{"compound": "In2O3 (Ia-3) with Ge on 3.12% of the In sites (9.5×10²⁰ cm⁻³)", "system": "periodic array of neutral dopants, site beside 6 O, at the undoped r2SCAN lattice, site symmetry -3, no spin-orbit coupling", "method": "r²SCAN", "remark": "not checked against measurements; another form is close in energy, and other methods may prefer it", "electron–dopant scattering potential (rms matrix element × cell volume) for states 0.62 Å⁻¹ apart and 1.21 eV from the band edge [eV Å³]": 49}
{"compound": "Si (Fd-3m) doped with 0.463 at.% substitutional Bi (2.3×10²⁰ cm⁻³)", "system": "periodic array of neutral dopants, at the undoped r2SCAN lattice, no spin-orbit coupling", "method": "LAK on r2SCAN geometries", "remark": "not checked against measurements", "electron–dopant scattering potential (rms matrix element × cell volume) for states 0.39 Å⁻¹ apart and 0.00 eV from the band edge [eV Å³]": 95}